DFT results

Q: What does r²SCAN ΔSCF on r²SCAN+rVV10 geometries give for a Zr atom (in C6H16N2Zr; bonded to 2 N, and to 2 O of the surface) of the adsorbed product of the step O-H* + O-Zr(NEtMe)3* → (O)2Zr(NEtMe)2* + HNEtMe (earlier: Zr(NEtMe)4 binds at O-H and loses NEtMe as HNEtMe) on amorphous SiO2 with a surface OH density of 4.1 nm⁻² (0.69 nm⁻² coverage) (remark: not checked against measurements; one small patch, and a learned potential made the glass; the surface is metastable, as it has a lower form; the product may have lower forms; less sure for a transition metal in a compound)?
A: The core-level Zr 3d5/2 binding-energy shift (relative to Zr bonded to 4 N in gaseous Zr(NEtMe)4) is 1.52 eV, the initial-state part of the Zr 3d5/2 shift (relative to Zr bonded to 4 N in gaseous Zr(NEtMe)4) is 1.79 eV and the final-state (screening) part of the Zr 3d5/2 shift (relative to Zr bonded to 4 N in gaseous Zr(NEtMe)4) is -0.27 eV.

Q: What does HSE06 ΔSCF on r²SCAN+rVV10 geometries give for a Zr atom (in C8H24N4Zr; bonded to 4 N, and to 2 F of the surface) of reacted Zr(NMe2)4 (split into C4H12F2N2Zr (with F2 from the slab, with no bond to the surface) and 2 × C2H6N (on Si)) on fluorine-passivated Si(100)-2×1 surface with a single F on every dimer atom (0.85 nm⁻² coverage) (remark: not checked against measurements; other products may be lower; less sure for a transition metal in a compound)?
A: The ΔE_B(Zr 3d5/2) vs. Zr bonded to 4 N in the free Zr(NMe2)4 molecule is 1.53 eV.

Task: estimate the HSE06 ΔSCF on r²SCAN+rVV10 geometries result for a surface Zr atom (bonded to 6 O, and to Cl of the adsorbate; 1.7 Å below the adsorbate-free surface's top heavy atom; one of 2 alike) beside intact adsorbed Si2Cl6 on hydroxylated monoclinic ZrO2(-111) surface (4.5 bridging OH/nm²) (0.75 nm⁻² coverage) (remark: its lab check passed, but had no case like this; partly dissociated, with a bond stretched by over 18%; a bond of the surface opens; less sure for a transition metal in a compound).
Answer: Zr 3d5/2 binding energy shift relative to the substrate peak 0.20 eV